reaction Mo((CH3)3CN)2* → Mo(CH3C(CH2)(CH3)N)((CH3)3CN)* + H* on Si-terminated Mo5Si3(110); rev-vdW-DF2 (remark: this method puts whole depositions too far uphill); reaction energy for separately adsorbed reactants and products -0.61 eV
Si(100)-(2×1) slab fully Cl-capped at the dimers, one Cl per dimer atom, etch step (*Si)2(*SiCl)SiCl + Cl(g) → (*Si)(*SiCl)SiCl2 + *Si• (Cl• breaking the Si-Si back bond; biaxially strained by -2%), 1.14 nm² cell; r2SCAN+rVV10 (remark: not checked against measurements; its electronic state is in doubt; without the halogen atom's spin-orbit coupling); reaction energy relative to the separated reactants -1.36 eV
fluorinated α-Al2O3(0001), with 15.3 F per nm², ligand transfer F* + TaCl5 → Cl* + TaFCl4, which hands Cl to a top Al atom (originally bonded to 3 O and 3 F), 1.37 nm² cell; rev-vdW-DF2//r2SCAN+rVV10 (remark: not checked against measurements; a surface atom is also pulled from its site); reaction energy from the separated reactants to the adsorbed products, before desorption 1.65 eV
the reaction SiCl3OCH3* → SiCl2OCH3* + Cl* on Si-terminated ZrSi2(021) (axes c < a < b); r2SCAN+rVV10//rev-vdW-DF2 (remark: not checked against measurements; an adsorbed state has a lower form, perhaps behind a barrier); reaction energy for separately adsorbed reactants and products -1.98 eV